SnBeKCl5 (No. 15) / r2SCAN+rVV10 / number of 3p electrons per potassium atom in filled states: 6.0 / VBM-referenced center of mass of the occupied K 3p partial DOS: -12.83 eV / number of 5s electrons per tin atom in filled states: 1.9 / VBM-referenced center of mass of the occupied Sn 5s partial DOS: -4.74 eV / number of 5p electrons per tin atom in filled states: 1.3 / number of 3p electrons per chlorine atom in filled states: 5.5
TlAgBeF4 (P21/m) / r2SCAN shifted to the HSE06 gap / static refractive index n(0): 1.75 / ε∞: 3.06 / RI at 589 nm: 1.78 / optical anisotropy Δn in the long-wavelength limit: 0.032 / birefringence at 589 nm: 0.037 / νd: 31
monoclinic double perovskite TaHoSr2O6 / DFT (r2SCAN) / mean atoms-in-molecules (AIM) basin volume for Sr: 16.5 Å^3 / mean atoms-in-molecules (AIM) basin volume for Ho: 12.6 Å^3 / mean atoms-in-molecules (AIM) basin volume for Ta: 8.9 Å^3 / mean atoms-in-molecules (AIM) basin volume for O: 14.2 Å^3
Ni2TiSr (No. 123) / DFT (r2SCAN) / mean atoms-in-molecules (AIM) basin volume for Sr: 18.4 Å^3 / mean atoms-in-molecules (AIM) basin volume for Ti: 10.6 Å^3 / mean atoms-in-molecules (AIM) basin volume for Ni: 20.6 Å^3
SnHfSe4 (No. 12) / r2SCAN+rVV10 / interband absorption onset energy: 0.78 eV / solar absorptance of an opaque sample: 68 % / daylight transmittance of a 10 nm film: 48 % / hyperbolic bandwidth: 0.00 eV / average interband dielectric loss factor ε″ over the 800–2500 nm band: 2.7
La6Ge3TeS2 (No. 12) / r2SCAN+rVV10 / ε″ (interband, 0.5 eV): 21 / ε″ (interband, 0.75 eV): 16 / ε″ (interband, 1 eV): 14 / ε″ (interband, 1.25 eV): 12 / ε″ (interband, 1.5 eV): 11 / ε″ (interband, 2 eV): 7.7
WTi2Sc (No. 123) / DFT (r2SCAN) / magnitude of the Ti quadrupole coupling constant: 9.45 MHz / highest Ti NQR frequency: 2.03 MHz / electric field gradient Vzz at W: 14.5 ×10²¹ V/m² / ηQ(W): 0.00
MoCr14O24 (No. 2) / r2SCAN+U / magnetic moment per atom: 0.0 μB per atom
Au4PdMg3 (No. 123) / DFT (r2SCAN) / ε″ (interband, 3 eV): 6.8 / ε″ (interband, 5 eV): 3.7
Ca4Te3I2 (C2/m) / r2SCAN+rVV10 shifted to the HSE06 gap / direct absorption edge (α = 1 μm⁻¹): 3.41 eV / calculated absorption onset energy minus bandgap: 0.56 eV / direct absorption edge (α = 10 μm⁻¹): 3.68 eV / optical absorption coefficient for vertical transitions at a wavelength of 589 nm: 0.00 per μm / photovoltaic efficiency limit of a 0.5 μm film from direct optical transitions: 1.7 %
GdKFr2I6 (No. 225) / hybrid DFT (HSE06) / calculated energy band gap: 4.1 eV
FePbIO6 (No. 149) / DFT (r2SCAN) / hull distance: 0.0 meV/atom / atomization energy per atom: 3.82 eV/atom / D_calc: 6.36 g cm⁻³ / spin-orbit-corrected formation energy per atom: -0.904 eV/atom
GaPtRuMg (No. 216) / DFT (r2SCAN) / R(450 nm): 44 % / R(550 nm): 50 % / R(633 nm): 51 % / R(650 nm): 51 %
In4HgTe3 (No. 13) / hybrid DFT (HSE06) / calculated band gap with SOC: 0.00 eV
silver dinitrate (No. 15) / r2SCAN+rVV10 / bulk elastic modulus: 26 GPa
CoBaAs2 (No. 42) / DFT (r2SCAN) / number of 4p electrons per arsenic atom in filled states: 4.0 / arsenic 4p band centre (filled states only, Fermi level at zero): -3.22 eV